Computed values

Calculations on an O atom (bonded to 2 In and 1 Ga; 3.66 Å from the defect) at an O vacancy (charge +2; the missing O was bonded to 2 In and 2 Ga; nearest metals In at 2.1 Å, Ga at 2.4 Å, Ga at 2.5 Å, In at 2.5 Å and Ga at 3.6 Å) in amorphous indium-gallium oxide (1:2 In:Ga) with DFT (r2SCAN) (remark: such values missed their lab check; a learned potential made the glass) yield an electric quadrupole coupling constant C_Q of the O-17 nucleus of 3.64 MHz and an EFG asymmetry parameter η of 0.71.

Calculations on N2H4* dissociation to NH2NH* + H* on Br/Mo(110) with 3.6 Br atoms/nm² (A = 1.12 nm²) with harmonic transition-state theory on r2SCAN+rVV10//rev-vdW-DF2 (remark: the same calculation in rev-vdW-DF2 missed its lab check on clean surfaces' barriers) yield a log10 k_fwd (s⁻¹) at 200 °C of 8.1, a log10 k_fwd (s⁻¹) at 300 °C of 9.0, a log10 k_fwd (s⁻¹) at 400 °C of 9.6 and a log10 of the reverse reaction rate per site in s⁻¹ at unit coverages and 300 °C of -1.4.

Calculations on a full inhibitor layer of HCOOH (bound by HCOOH + OH* → CHO2* + H2O) on a-HfO2 with an OH site density of 6.7 sites/nm² (lateral cell area 1.19 nm², 6.7 molecules per square nanometre) with HSE06-D3(BJ)//r2SCAN+rVV10 (remark: r2SCAN+rVV10 missed its lab check on layers' densities and losses; one patch of a glass that a learned potential made) yield a mean ΔE_rxn per molecule of -0.34 eV and a reaction energy for reinstating the most weakly bound molecule in the layer of 0.33 eV.

With optB88-vdW//r2SCAN+rVV10, we obtain for CF3C2H4SH adsorbed on amorphous SiO2 with 4.1 OH per nm² (1.45 nm² cell) (remark: not checked against measurements; one patch of a glass that a learned potential made; the slab has a lower form) an adsorption energy of the intact molecule, negative when bound of -0.95 eV.

With PBEsol on r2SCAN geometries, we obtain for Rh on Au's site at the coherent twin boundary on (111) in Au (Fm-3m) (remark: not checked against measurements) an E_seg at the site nearest the fault plane, negative for binding of 0.071 eV and a minimum segregation energy among sites near the fault, negative if attractive of 0.044 eV.

With rev-vdW-DF2//r2SCAN+rVV10, we obtain for EtSH adsorbed on bare β-Si3N4(0001) (coverage 0.67 per nm², reacted: split into C2H5S (on N and Si) and H (on Si), 1 S-H bond opened) (remark: not checked against measurements; the surface is metastable, as it has a lower form; other products may be lower) an E_ads for reactive adsorption from the gas phase (negative if exothermic) of -3.15 eV.

Calculations on an extra Cu atom in amorphous TaB2 (relaxed from the largest voids, mean over sites) with DFT (r2SCAN) (remark: this method missed its lab check; a learned potential made the glass; other atoms move most in some hops; single hops understate the barrier to diffusion) yield a minimum single-hop barrier of 1.78 eV and a dissolution energy at the saddle point of the lowest-barrier hop, relative to bulk Cu of 2.41 eV.

With rev-vdW-DF2, we obtain for Ir(CH2CHCH2)2(CH2CHCH) on the (111) surface of iridium a q_Bader(ads) of -0.17 e, a ΔΦ_ads at an area of 1.61 nm² per adsorbate of -1.05 eV and a highest harmonic vibrational frequency of the adsorbate of 3099 1/cm.

With PBE0-D3(BJ)//ωB97X-D3(BJ), we obtain for the gas-phase dissociative ionization e⁻ + HfCl3(NMe2) → HfCl3 + NMe2⁺ + 2 e⁻ (remark: not checked against measurements; a ground state's spin is unsure; the ion is taken intact, though it has a lower isomer) a thermochemical reaction threshold ΔE(0 K) of 12.78 eV.

Calculations on the removal of one surface atom as NH3(g) on HF/GaN(10-10) (4.1 molecules nm⁻² adsorbed on the clean surface) (cell area 0.99 nm²) with r2SCAN+rVV10 (remark: not checked against measurements; an upper bound) yield an E_removal (easiest site found, any ligands from the surface) of 6.43 eV.

With B3LYP-D4/C-PCM with no outer waters, we obtain for the water-solvated [TaF(OH)4(H2O)] complex (octahedral, S = 0) a highest vibrational wavenumber in the harmonic approximation of 3837 1/cm.

Calculations on single calcium adatom on suspended monolayer WSe2 (1H polytype) without defects (adsorption minimum, periodically repeated 81-atom sheet) with HSE06+rVV10 on r2SCAN+rVV10 geometries (remark: the spin state depends on the k-mesh) yield an energy of the highest occupied state referenced to the atom-side vacuum level of -3.56 eV and an E_LUMO vs. vacuum level on the side with the atom of -3.25 eV.

With BEEF-vdW on rescaled rev-vdW-DF2 geometries, we obtain for W(100) with one W atom 3.1 Å below the surface replaced by Ge (remark: the same calculation in rev-vdW-DF2 missed its lab check on pure metals) a reaction energy ΔE for host + Ge(s) → Ge-substituted host + W(s) of 1.12 eV and a segregation energy relative to the equivalent site 4.6 Å below the surface (negative if this site is favored) of -0.47 eV.

With CCSD(T)//ωB97X-D3(BJ), we obtain for the MnOF⁺ + O + 2e⁻ channel in electron ionization of gaseous MnO2F (remark: not checked against measurements; some of this molecule's thresholds have a large triples correction; a ground state's spin is unsure; spin-contaminated) a thermochemical reaction threshold ΔE(0 K) of 14.51 eV.

Calculations on an O atom (of a hydroxyl; neighbours Zn at 2.02 Å (which has 5 O), Zn at 2.08 Å (4 O), In at 2.39 Å (6 O); H at 0.979 Å; 0.98 Å from the defect) at interstitial H (charge +1; as a hydroxyl; nearest metals Zn at 2.4 Å, Zn at 2.5 Å, Zn at 2.5 Å, In at 2.7 Å and Ga at 2.9 Å) in amorphous InGaZnO4 (a-InGaZnO4) (1 eV broadening, energies calibrated against the measured ZnO peak) with r2SCAN with a full core hole (remark: not checked against measurements; a learned potential made the glass) yield an O K-edge absorption cross section at the 1st of 2 peaks of 1.22 Mb and a σ_abs at O K-edge peak 2 of 2 of 1.29 Mb.

Calculations on Ge on the Sb site (GeSb) in antimonselite (Sb2Se3) (4c site, 6-fold coordinated by selenium, average site–Se distance 2.95 Å) with r2SCAN+rVV10 yield a QTAIM charge of the Ge atom with the defect in the +3 charge state of 1.01 e and a QTAIM charge of the Ge atom with the defect in the -1 charge state of 0.72 e.

With harmonic transition-state theory on rev-vdW-DF2, we obtain for the reaction RhCl(PF3)2* → RhCl(PF3)* + PF3* on Rh(111) precovered with 6.4 Cl per nm² (1.57 nm² cell) (remark: this method missed its lab check on clean surfaces' barriers; the saddle has no imaginary mode on a rigid slab; any barrier to entering the layer is left out; the saddle is mainly another motion than the bond's breaking; may be too fast, as any rise to the separated fragments isn't counted) a log10 of the reactive sticking coefficient at 300 °C, neglecting site blocking by the layer of -0.3.

With RPBE//r2SCAN+rVV10, we obtain for the etch step (*Si)SiCl3 → *SiCl + SiCl2(g) (SiCl2 leaving; once the site has reacted with 2 Cl2) on Si0.5Ge0.5(100)-(2×1), with one Cl on each dimer atom (1.22 nm² cell) (remark: r2SCAN+rVV10 missed its lab check on desorption; includes the strain of a crowded layer; one random arrangement of the alloy) a reaction energy to the separated products of -0.56 eV.

Calculations on dissociative attachment (e + VS → V + S⁻, gas phase) with r2SCAN-D4//ωB97X-D3(BJ) (remark: not checked against measurements; a ground state's spin is unsure) yield a thermochemical reaction threshold ΔE(0 K) of 3.02 eV.

Calculations on Ag3Sb (Pmmn) (r2SCAN structure, axes a < c < b) with DFT (r2SCAN) yield a specific Sharvin conductance, (001) plane of 0.211 ×10¹⁵ S/m², a specific Sharvin conductance, (100) plane of 0.282 ×10¹⁵ S/m², a specific Sharvin conductance, (010) plane of 0.239 ×10¹⁵ S/m², a specific Sharvin conductance, (110) plane of 0.272 ×10¹⁵ S/m², a specific Sharvin conductance, (101) plane of 0.263 ×10¹⁵ S/m² and a specific Sharvin conductance, (011) plane of 0.232 ×10¹⁵ S/m².

With PBE0-D3(BJ)/SMD//B3LYP-D4, we obtain for Si-O bond breaking by HF2⁻(aq) in SiO2 modeled as a SiF3-OSi(OSiH3)3 cluster (3 additional explicit water molecules, 1 M etchant, associative mechanism) (remark: this method missed its lab check; rough, as its top isn't a saddle) an overall free-energy barrier ΔG‡ (25 °C, largest climb from the reactants or any earlier minimum) of 33.0 kJ/mol and a log₁₀(k_TST/s⁻¹) per bond (25 °C, [etchant] = 1 M) of 7.0.

With rev-vdW-DF2, we obtain for S substituting for one Ir atom at a depth of 0.6 Å in Si-terminated IrSi(011) (axis convention b < a < c, S relaxes away from the substitutional site) (remark: this method missed its lab check on pure metals; reference state: a whole plane shifted sideways, so it may depend on the slab's size) a segregation energy relative to the equivalent site 3.5 Å below the surface (negative if this site is favored) of -1.80 eV.

Calculations on Ti vacancy (V_Ti) diffusion in Si3Ti5 (P63/mcm, hexagonal) (diffusion of the material's own atoms) with DFT (r2SCAN) yield a relaxation volume in the lowest-energy state of -5.7 Å^3 and a transition-state relaxation volume of 1.6 Å^3.

Calculations on interstitial P in alpha-Ga2O3 (R-3c) (with the pure elements as reservoirs) with r2SCAN with HSE06 band edges (remark: a lower state may be missing; an unsure finite-size correction; not checked against measurements) yield a defect formation energy with EF halfway between the VBM and CBM of 0.84 eV and a q minimizing the formation energy E_f(q) at EF = Eg/2 above the VBM of 3 e.